Calculated properties

1. chalcopyrite GeMgP2: r²SCAN + spin-orbit coupling undoped Seebeck coefficient with scattering by density of states (900 K) -98 μV/K